Q: What does r2SCAN give for ZrO₂:(In,Nb) in the polar Pca2₁ phase, on 12.5% and 12.5% of cation sites respectively (fully relaxed Zr₂₄In₄Nb₄O₆₄ supercell, one special quasi-random structure)?
A: The mean static permittivity (at fixed strain) is 27.6, the static permittivity along the long axis a (at fixed strain) is 22.4, the static permittivity along b (at fixed strain) is 30.0 and the static permittivity along the polar axis c (at fixed strain) is 30.3.

Task: estimate the r²SCAN ΔSCF on r²SCAN+rVV10 geometries result for a surface Ru atom (bonded to 9 Ru, and to Mo of the adsorbate; 0.1 Å above the adsorbate-free surface's top heavy atom) beside the adsorbed product of the step MoF6 → MoF5* + F* on bare Ru(0001) (coverage 0.99 per nm²) (remark: its lab check passed, but had no case like this; the product may have lower forms).
Answer: core-level Ru 3d5/2 binding energy (from the Fermi level, calibrated to one measured line) 279.96 eV, core-level Ru 3d5/2 binding-energy shift (relative to the substrate's own line) -0.04 eV, initial-state part of the Ru 3d5/2 shift (relative to the substrate's own line) -0.27 eV and final-state (screening) part of the Ru 3d5/2 shift (relative to the substrate's own line) 0.23 eV

Q: What does r2SCAN give for the (0001) 1SSF(4,2) in SiC (P6₃mc) (6H, Zhdanov sequence along the outward normal of the Si face)?
A: The expansion normal to the fault is 0.00 Å and the step in an electron's potential energy across the fault (going towards the cation face) is 0.000 eV.

Task: estimate the detailed balance with unit sticking on optB88-vdW//rev-vdW-DF2 result for CH₃C(O)CHCCH₂ on Al/Ir-terminated IrAl(110) (remark: the same calculation in rev-vdW-DF2 missed its lab check on binding energies).
Answer: log10 of the desorption rate constant in s⁻¹ (200 °C) -8.8, log10 of the desorption rate constant in s⁻¹ (300 °C) -3.9 and log10 of the desorption rate constant in s⁻¹ (400 °C) -0.4

Q: What does r²SCAN with HSE06 band edges give for molybdenum in an interstitial position (Moᵢ) in cubic diamond (C) (remark: a lower state may be missing; not converged with the cell's size; less sure for a partly filled d or f shell; the host's gap may be too narrow)?
A: The transition level above valence band (+1/0) is 0.94 eV, the transition level below conduction band (+1/0) is 4.36 eV, the transition level above valence band (0/-1) is 4.96 eV and the transition level below conduction band (0/-1) is 0.33 eV.

Q: What does r²SCAN-D4//ωB97X-D3(BJ) give for the gas-phase addition WO2Cl2 + BCl3 → WO(BCl2O)Cl3 (remark: not checked against measurements)?
A: The reaction enthalpy at 298 K is -90.6 kJ/mol.

Q: What does ωB97X-D3(BJ) give for the gas-phase ligand exchange Al(CH3)2Cl + Si2H6 → AlH(CH3)2 + SiH3SiH2Cl?
A: The reaction entropy at 298 K and 1 bar is 15.5 J/(mol K) and the zero-point contribution to the reaction enthalpy is -2.6 kJ/mol.

Task: estimate the r²SCAN+rVV10//rev-vdW-DF2 result for cleavage of chlorine from surface-bound AlCl₃F, with AlCl₂F and Cl both staying adsorbed, on RuAl(100) terminated by aluminum (remark: the same calculation in rev-vdW-DF2 missed its lab check).
Answer: activation barrier from the adsorbed reactant 0.27 eV

Q: What does HSE06 on r²SCAN+rVV10 geometries give for cubic (zinc blende) GaN with 4.17% cation substitution by Zn and 4.17% anion substitution by O (fully relaxed Ga₄₆Zn₂N₄₆O₂ supercell, one special quasi-random structure) (remark: not checked against measurements)?
A: The energy relative to the wurtzite phase is 18.6 meV per formula unit.

Task: estimate the ωB97X-D3(BJ) result for gaseous [(GaI3)2]⁻ (doublet, rearranged, anion of: gallium triiodide dimer).
Answer: Ga-Ga distance 2.633 Å and shortest Ga-I distance 2.499 Å

Q: What does HSE06 ΔSCF on r²SCAN geometries give for an O atom (neighbours Zn at 1.97 Å (which has 3 O), In at 2.10 Å (5 O), In at 2.21 Å (6 O), Zn at 2.23 Å (4 O); 2.64 Å from the defect) at an O vacancy holding one H (charge +1; as H on metal; the missing O was bonded to 4 Zn; nearest metals Zn at 1.7 Å, Zn at 2.0 Å, Zn at 2.4 Å, Zn at 2.6 Å and Zn at 3.4 Å) in non-crystalline In-Zn oxide of metal composition In:Zn = 1:3 (remark: not checked against measurements; a learned potential made the glass; includes a lasting rearrangement of the glass; without the cell's charged background, about 0.2 eV higher per unit of positive charge)?
A: The core-level O 1s binding-energy shift (relative to its element's mean in the defect-free film) is 0.16 eV.

Task: estimate the r2SCAN result for a complex of substitutional selenium and nitrogen in an interstitial position (Se_Si–Nᵢ) in diamond cubic Si (Fd3̄m) (defect charge of +1) (remark: such values missed their lab check; one k-point can split like atoms by about 0.3 eV; the frozen core may make Si's shifts 10 to 20% too large).
Answer: initial-state Si 2p binding-energy shift from the perfect crystal (one atom 4.2 Å from the defect's centre) 0.98 eV, initial-state Si 2p binding-energy shift from the perfect crystal (mean over 2 atoms 4.4 Å from the defect's centre) 0.39 eV, initial-state Si 2p binding-energy shift from the perfect crystal (one atom 4.5 Å from the defect's centre) 0.15 eV, initial-state Si 2p binding-energy shift from the perfect crystal (mean over 2 atoms 4.9 Å from the defect's centre, the lower in value of 2 sorts there) -0.07 eV, initial-state Si 2p binding-energy shift from the perfect crystal (mean over 2 atoms 4.9 Å from the defect's centre, the higher in value of 2 sorts there) 0.37 eV and initial-state Si 2p binding-energy shift from the perfect crystal (one atom 5.6 Å from the defect's centre) 0.18 eV

Q: What does RPBE give for Ru_Si–V_Si defect complex in Ru₂Si (Pnma) (remark: the same calculation in r2SCAN missed its lab check on diffusion in compounds; its lowest form is Ru vacancy plus 2 × Ru on Si's site; a lower path may exist)?
A: The migration barrier (along a) is 3.49 eV, the activation energy of diffusion, formation plus migration (along a, stoichiometric crystal at 300 °C) is 6.45 eV, the migration barrier counted from the lowest metastable state on its path (along a) is 3.23 eV, the saddle-point energy relative to the unreconstructed defect (along a) is 2.95 eV, the migration barrier (along b) is 3.42 eV and the activation energy of diffusion, formation plus migration (along b, stoichiometric crystal at 300 °C) is 6.38 eV.

Q: What does r²SCAN-D4//ωB97X-D3(BJ) give for dissociative electron capture by gaseous CrOCl to give CrCl + O⁻ (remark: not checked against measurements)?
A: The thermochemical threshold energy at 0 K is 3.74 eV.

Task: estimate the r²SCAN-D4//ωB97X-D3(BJ) result for gaseous PH (name: phosphorus monohydride) (remark: not checked against measurements).
Answer: vertical ionization energy 10.39 eV, adiabatic ionization energy 10.39 eV, vertical electron affinity 0.97 eV, adiabatic electron affinity 0.98 eV and anion vertical detachment energy 0.97 eV

Task: estimate the PBEsol ΔSCF on r²SCAN+rVV10 geometries result for a C atom (bonded to O and Co, and to Ni of the surface) of intact adsorbed Co(CO)3(NO) on bare NiSi(010), in the setting Pnma, whose b is the shortest axis (coverage 0.89 per nm²) (remark: its lab check passed, but had no case like this; the thin slab distorts; the surface is metastable, as it has a lower form; partly dissociated, with a bond stretched by over 18%; a bond of the surface opens).
Answer: core-level C 1s binding energy (from the Fermi level, calibrated to one measured line) 286.03 eV

Q: What does rev-vdW-DF2 give for the sublimation 1/2 La2(C4H14NSi2)6(s) → LaC12H42N3Si6(g) (C4H14NSi2 has SMILES C[SiH](C)[N-][SiH](C)C) (molecular solid crystallizing in P1̄, primitive cell containing 2 formula units) (remark: this method missed its lab check on differences between like compounds)?
A: The change in zero-point energy on sublimation is -11.0 kJ/mol.

Task: estimate the binary-encounter-Bethe (BEB) theory on Hartree-Fock orbitals with an ωB97M-V threshold result for gaseous CrH (name: chromium monohydride) (remark: not checked against measurements; Hartree-Fock's electronic state may differ from DFT's).
Answer: total electron-impact ionization cross section at 50 eV 4.53 Å², total electron-impact ionization cross section at 70 eV 4.55 Å², total electron-impact ionization cross section at 100 eV 4.33 Å², total electron-impact ionization cross section at 200 eV 3.48 Å², total electron-impact ionization cross section at 500 eV 2.13 Å² and total electron-impact ionization cross section at 1000 eV 1.33 Å²

Q: What does r²SCAN on r²SCAN+rVV10 geometries give for an Os atom (bonded to 4 O) of gaseous osmium tetroxide (OsO4) (gas phase, single molecule)?
A: The Bader charge of Os (ground state) is 2.54 e and the Bader charge of Os (with the core hole, counting its charge) is 2.12 e.

Task: estimate the ωB97M-V without VV10//ωB97X-D3(BJ) result for gaseous Si(OH)(OMe)3 (name: hydroxytrimethoxysilane).
Answer: dipole moment 0.33 D

Q: What does ωB97X-D3(BJ) give for gaseous BMe(OMe)⁻ (singlet, anion of: methoxo(methyl)boron)?
A: The Hirshfeld charge on the B atom is -0.37 e, the Hirshfeld charge on the methyl ligand is -0.30 e and the Hirshfeld charge on the methoxo ligand is -0.34 e.

Q: What does transition-state theory on rev-vdW-DF2//r²SCAN+rVV10 give for the reaction AsH3(g) → AsH2* + H* (dissociative adsorption; AsH2 goes to the Ge atom and H to the Si atom) at the two atoms of one dimer (bare Si and bare Ge) on clean Si₀.₅Ge₀.₅(001)-(2×1) with a_in-plane = a_Si (ε = −2.0%) (2.36 nm² supercell) (remark: r2SCAN+rVV10 missed its lab check on barriers; a higher saddle may lie on the way; one random arrangement of the alloy; the adsorbed state is at another site)?
A: The log10 of the rate constant of crossing the barrier in s⁻¹ (from the adsorbed state, 400 °C) is 5.7, the log10 of the rate constant of crossing the barrier in s⁻¹ (from the adsorbed state, 600 °C) is 7.4, the log10 of the rate constant of crossing the barrier in s⁻¹ (from the adsorbed state, 800 °C) is 8.5 and the log10 of the rate constant of crossing the barrier in s⁻¹ (from the adsorbed state, 1000 °C) is 9.3.

Q: What does B3LYP-D4/C-PCM give for NH₂O⁻-induced Si–O bond scission in Si(OSiH₃)₂(CH₃)–OSiH₃ (low-k OSG cluster model) in aqueous solution (associative attack at 1 molar etchant, with 3 more water molecules included explicitly) (remark: this method missed its lab check)?
A: The Gibbs energy rise at 25 °C (between the two points that set ωB97M-V's barrier) is 56.4 kJ/mol.

Task: estimate the optB88-vdW//r²SCAN+rVV10 result for the reaction O-H* + Ru(dmbd)(CO)3 → O-Ru(CO)3(dmbd·H)* (Ru(dmbd)(CO)3 = tricarbonyl(2,3-dimethylbutadiene)ruthenium) at a full inhibitor layer of acetic acid (bound by AcOH + OH* → C2H3O2* + H2O; 0.7 per nm²) on SiOCH model surface of methylated a-SiO₂ (2.8 Si-CH₃/nm², 1.4 OH/nm²) (surface cell area 1.45 nm²) (remark: not checked against measurements; an unconfirmed saddle; one patch of a glass that a learned potential made; the slab may have a lower form).
Answer: transition-state energy (relative to the separated reactants) 1.58 eV, activation barrier (from the adsorbed state) 2.42 eV and shift of the transition-state energy by the inhibitor (inhibited less uninhibited surface, each at its best site) 1.28 eV